InGaZnO4 [P2/m], Cr on Ga's site, Ga and Zn ordered in rows, charge +2, spin 1/2, about Cs symmetry, nucleus: Ga with 5 O at 1.86 to 2.10 Å, 3.33 Å from the atom with the most spin, mean of 2 alike; DD-PBE0 on HSE06 geometries (remark: the isotropic part lacks core polarization); Fermi contact term for ⁶⁹Ga: 6.01 MHz; dipolar hyperfine coupling T(⁶⁹Ga) (A∥ = A_iso + 2T): 0.41 MHz
wurtzite GaN [P63mc], Sb on N's site, charge +2, spin 1, about C1 symmetry, nucleus: Ga with 3 N at 1.91 Å and 1 Sb at 2.55 Å, 2.55 Å from the atom with the most spin; r²SCAN on HSE06 geometries (remark: the ground state is unsure; the isotropic part lacks core polarization; in a test radical the isotropic part was over 25% off the all-electron value); Fermi contact term for ⁶⁹Ga: -86.4 MHz; dipolar hyperfine coupling T(⁶⁹Ga) (A∥ = A_iso + 2T): 12.5 MHz
β-Ga₂O₃, vacancy on the Ga sublattice, charge -2, spin 1/2, on the Ga site with 4 O at a mean 1.84 Å, about Cs symmetry, nucleus: Ga with 6 O at 1.92 to 2.05 Å, part of the defect, 3.64 Å from the atom with the most spin; PBEsol on HSE06 geometries (remark: the state is in doubt; the isotropic part lacks core polarization); Fermi contact term for ⁶⁹Ga: -7.96 MHz; dipolar hyperfine coupling T(⁶⁹Ga) (A∥ = A_iso + 2T): 0.42 MHz
zinc-blende GaAs, interstitial H atom, charge 0, spin 1/2, about C3v symmetry, nucleus: Ga with 4 As at 2.43 to 2.46 Å, 6.8 Å from the atom with the most spin, mean of 3 alike; PBEsol on HSE06 geometries (remark: this charge is never the stable one; the isotropic part lacks core polarization); Fermi contact term for ⁶⁹Ga: 72.4 MHz; dipolar hyperfine coupling T(⁶⁹Ga) (A∥ = A_iso + 2T): 1.52 MHz